DFT results

Crystal	Space group	System	Theory	Remark	Result
Ir	Fm-3m	jump of one solute Ag atom into a neighboring Ir vacancy, 2.72 Å jump with fractional vector 0, 0.5, 0.5	PBEsol	not checked against measurements	forward hop barrier 1.15 eV
monoclinic intermetallic CuAl	C2/m	jump of one matrix copper atom into an adjacent vacant copper site, 2.62 Å hop, Δr = (0.13, -0.5, -0.01) in fractional coordinates of the cell with β = 125°, Cu 4i site (NN Al, 2.38 Å) → Cu 4i site (NN Al, 2.49 Å)	r²SCAN	not checked against measurements	forward hop barrier 1.45 eV; backward hop barrier 1.25 eV
Pt2Si	I4/mmm	jump of one host Pt atom into a neighboring Pt vacancy, 2.79 Å jump with fractional vector -0.5, 0.5, 0	RPBE	not checked against measurements; the jump passes through an intermediate minimum	forward hop barrier 1.10 eV
rhombohedral intermetallic Al5Mo	R-3c	jump of one matrix aluminum atom into an adjacent vacant aluminum site, migration from Al site 12c to Al site 18e, 2.71 Å apart, Δr = (0.34, 0, 0.08) in reduced coordinates	r²SCAN	not checked against measurements	forward hop barrier 0.76 eV; backward hop barrier 0.55 eV
tetragonal Mo5Si3 (pentamolybdenum trisilicide)	I4/mcm	jump of one matrix molybdenum atom into an adjacent vacant molybdenum site, 2.45 Å hop between symmetry-equivalent Mo sites (Wyckoff 4b), jump vector (0, 0, -0.5) in fractional coordinates	PBEsol	not checked against measurements	forward hop barrier 2.04 eV
orthorhombic intermetallic Al2Ti	Cmmm	jump of one matrix titanium atom into an adjacent vacant titanium site, hop distance d = 3.78 Å, (Δx/a, Δy/b, Δz/c) = (0, -0.31, 0), axes chosen so that a < b	PBEsol	not checked against measurements; may depend on the cell's size; another atom leaves its site on the way	forward hop barrier 6.38 eV
rhombohedral CaSi2 (calcium disilicide)	R-3m	jump of one matrix silicon atom into an adjacent vacant silicon site, 2.38 Å hop between symmetry-equivalent Si sites (Wyckoff 6c, shortest bond Si–Si 2.38 Å), jump vector (-0.33, 0.33, 0.03) in fractional coordinates	RPBE	not checked against measurements	forward hop barrier 0.27 eV
orthorhombic HfSi (hafnium monosilicide)	Pnma	jump of one matrix silicon atom into an adjacent vacant silicon site, jump vector (0.5, 0, -0.22) in fractional coordinates, jump length 3.63 Å	RPBE	not checked against measurements	forward hop barrier 3.20 eV